Computed values

Formula & Symmetry & Case & Theory & Remark & Result \\
\hline
hydrolysis of the W–O bond in the WO3 cluster model WO2(OH)-OWO2OH by H2O in aqueous solution & - & 2 further explicit waters, in pure water, hydrolysis & ωB97M-V/C-PCM//B3LYP-D4 & this method missed its lab check; includes the metal's uptake of water; the metal may hold too few waters; forms with a further bridge, which can be much lower, were left out & free energy of the pre-reaction complex with respect to the isolated reactants at 25 °C -47.3 kJ mol⁻¹; Gibbs free energy of the product complex relative to the separated reactants at 25 °C -24.3 kJ mol⁻¹ \\
amorphous AlOF & - & ligand transfer F* + SiCl3(CH3) → Cl* + SiFCl2(CH3), which hands Cl to a top Al atom (originally bonded to 4 F and 2 O), 1.39 nm² cell & r2SCAN+rVV10 & one site of one small amorphous model; the starting site has a lower form & Bader charge of the reacting Al atom at the transition state 2.62 e; Bader charge of the reacting F atom at the transition state -0.90 e; Bader charge of the reacting Si atom at the transition state 2.98 e; Bader charge of the reacting Cl atom at the transition state -0.78 e \\
diamond(111), with one H on each top C atom, after replacing 18.3 H per nm² by Cl & - & reaction H(surface) + HCl(g) → Cl(surface) + H2(g), 0.88 nm² cell & r2SCAN+rVV10 & this method missed its lab check on metals; a rebuilt layer, which a real surface needn't reach & mean energy of reaction for building up this coverage from zero 2.09 eV; mean energy change of the reaction on going from 13.7 nm⁻² to this coverage 2.04 eV \\
O vacancy near the interface of ZrO2/SiO2 on Si(001) & - & 0.8 Å into the amorphous SiO2 from interface 3, the second interface of SiO2 with ZrO2, at a site bonded to 1 Si + 2 Zr & HSE06 & one site in one model & M_tot (spin) for charge state +1 1 μB; d_min(Zr–Zr) across the vacancy, q = +1 3.23 angstrom; Hirshfeld spin moment of the Zr atom carrying the most spin, charge state +1 0.50 μB \\
clean Si(111)-2×2 with adatoms & - & reaction GeH3SiH3(g) → GeH2SiH3* + H* (dissociative adsorption; GeH2SiH3 goes to the Si adatom and H to the Si rest atom) at an adatom and the nearest rest atom (bare Si and bare Si), 1.54 nm² cell & transition-state theory on rev-vdW-DF2//r2SCAN+rVV10 & r2SCAN+rVV10 missed its lab check on barriers & base-10 logarithm of the per-site rate (s⁻¹, per free site) of barrier crossing from the gas at 1 Torr and 400 °C 3.0; base-10 logarithm of the per-site rate (s⁻¹, per free site) of barrier crossing from the gas at 1 Torr and 600 °C 2.9; base-10 logarithm of the per-site rate (s⁻¹, per free site) of barrier crossing from the gas at 1 Torr and 800 °C 2.9; base-10 logarithm of the per-site rate (s⁻¹, per free site) of barrier crossing from the gas at 1 Torr and 1000 °C 2.9; log₁₀ of the first-order rate constant for reaction from the adsorbed state, in s⁻¹, at 400 °C 10.7; log₁₀ of the first-order rate constant for reaction from the adsorbed state, in s⁻¹, at 600 °C 11.0 \\
amorphous InGaZnO_x (In/Ga/Zn molar ratio 1/1/4) & - & Zn atom (bonded to 4 O; to 5 O without the defect; 2.42 Å from the defect) at an O vacancy holding two H (charge +2; as one H on metal and a hydroxyl; the missing O was bonded to 1 In, 1 Ga and 2 Zn; nearest metals Ga at 1.9 Å, Zn at 2.0 Å, In at 2.6 Å, Ga at 3.3 Å and Zn at 3.5 Å) & r2SCAN & such values missed their lab check; a learned potential made the glass; the structure isn't a minimum in HSE06 & QCC C_Q for Zn-67 -17.1 MHz; quadrupolar asymmetry parameter ηQ 0.77 \\
Mo(PhEt)2 adsorbed on Mo(321) precovered with 9.0 NH per nm² & - & 1.67 nm² cell, PhEt: ethylbenzene & optB88-vdW//rev-vdW-DF2 & the same calculation in rev-vdW-DF2 missed its lab check on clean surfaces; the search may have missed a lower arrangement of the layer & Ead (negative = bound) -0.90 eV \\
O vacancy near the interface of a-Al2O3 on ML MoS2 & - & 4.8 Å into the amorphous Al2O3 from interface 2, at a site bonded to 3 Al, Fermi level at the VBM of monolayer MoS2, against O2 molecules & HISS & one site in one model; a lower structure may be missing; not checked against measurements & ΔHf (q = +2) 0.47 eV \\
am-InGaZnO4 & - & O atom (bonded to 1 In, 1 Ga and 1 Zn; 3.07 Å from the defect) at an O vacancy with one H 2.2 Å away (charge -1; as H on metal; the missing O was bonded to 1 Ga and 2 Zn; the metals nearest to the vacant site are Zn at 1.6 Å, Ga at 1.7 Å, Zn at 1.7 Å, Zn at 2.7 Å and Zn at 3.3 Å) & r2SCAN & not checked against measurements; a learned potential made the glass; it may ionize in a larger cell; metals trap two of the electrons, and in HSE06 such forms are almost never as stable as charge +1; without the cell's charged background, about 0.2 eV higher per unit of positive charge; with the core hole its sign may differ & initial-state O 1s core-level shift (CLS) from the mean O binding energy in the defect-free film -0.42 eV; initial-state O 1s core-level binding energy shift relative to the same atom in the defect-free structure 0.31 eV \\
ZnTe & F-43m & Sb on Zn's site, charge +1, no free-carrier scattering, 1e20 defects/cm³ & HSE06 (partly with r2SCAN force constants) + T-matrix and Boltzmann transport & the same calculation in r2SCAN missed its lab check on dopants that give free carriers; the defect's scattering is probably a little low; from a small supercell, whose images affect the defect strongly & mean phonon-defect scattering rate τ⁻¹ at 0.5 THz from the force-constant perturbation VK alone 1.8 ns⁻¹; mean phonon-defect scattering rate τ⁻¹ at 1 THz from the force-constant perturbation VK alone 180 ns⁻¹; mean phonon-defect scattering rate τ⁻¹ at 1.5 THz from the force-constant perturbation VK alone 63 ns⁻¹; mean phonon-defect scattering rate τ⁻¹ at 2 THz from the force-constant perturbation VK alone 38 ns⁻¹ \\
4H-carborundum & - & As–C complex (As_Si–C_i), in its lowest form at each charge & r2SCAN & not checked against measurements & (0/1-) defect level above the top of the valence band 1.74 eV; ∂(ε(0/-1) − E_VBM)/∂P 4 meV/GPa; d[EC − ε(0/-1)]/dP -1 meV/GPa \\
amorphous oxide of Ga and Zn in the atomic ratio 1:2 & - & O atom (neighbours Ga at 1.84 Å (which has 4 O), Zn at 2.03 Å (5 O), Zn at 2.04 Å (5 O), Zn at 2.04 Å (4 O)), defect-free, quenched sample 1, 1 eV broadening, energy scale calibrated to ZnO's measured peak & r2SCAN with a full core hole & such values missed their lab check; a learned potential made the glass & O K-edge onset energy (σ = 0.25 Mb) 532.47 eV; O K-edge XAS centroid (528–548 eV) 538.71 eV; X-ray absorption peak energy Ep (O K edge, 1st of 2 peaks) 536.9 eV; energy of the 2nd of 2 maxima in the oxygen K-edge X-ray absorption spectrum 541.5 eV \\
amorphous oxide of Ga and Zn in the atomic ratio 5:1 & - & O atom (bonded to 2 Ga and 1 Zn at 1.86 to 2.09 Å), defect-free, quenched sample 6 & HSE06 on r2SCAN geometries & such values missed their lab check; a learned potential made the glass & C_Q (e²qQ/h) of ¹⁷O 5.61 MHz \\
isolated Na atom on 2×1-reconstructed Ge(100) with each dimer atom capped by one H & - & - & transition-state theory on rev-vdW-DF2 with r2SCAN+rVV10's prefactor & the same calculation in r2SCAN+rVV10 missed its lab check on barriers; it lies within the top layers, so is no ordinary adatom & site-to-site jump frequency per path along the second-easiest direction at 25 °C 3.3e+06 s⁻¹; site-to-site jump frequency per path along the second-easiest direction at 100 °C 4.2e+07 s⁻¹; site-to-site jump frequency per path along the second-easiest direction at 250 °C 7.7e+08 s⁻¹; site-to-site jump frequency per path along the second-easiest direction at 400 °C 3.8e+09 s⁻¹ \\
the reaction Ti(N(CH3)2)3(Cp)* → Ti(CH3NCH2)(N(CH3)2)2(Cp)* + H* on Si-terminated C54-TiSi2(111) precovered with 13.2 H per nm² & - & 1.82 nm² cell & rev-vdW-DF2 & this method missed its lab check on clean surfaces' barriers; the surface itself rearranges; the layer rearranges into a lower form than its reference; the layer has a lower arrangement that the search missed; counts from the reactant's rearranged layer; the top may be too high, as its layer is in a higher form than the reactant's; the search may have missed a lower arrangement of the layer; may include a further rebuilding of the surface; no saddle, and the path may rise further & activation energy along the proposed path, from the adsorbed reactant 1.12 eV \\
o-hafnium(IV) oxide & Pca2_1 & substitutional Si on the Hf site, charge -2, C1 symmetry, atom: the defect's Si, with 3 O as neighbours & r2SCAN & - & largest wavenumber from the one-atom partial Hessian (rest of the lattice frozen) 427 cm^-1; Einstein wavenumber along the intermediate principal axis (all other atoms fixed) 386 cm^-1; lowest vibrational wavenumber from the single-atom partial Hessian (all other atoms frozen) 347 cm^-1 \\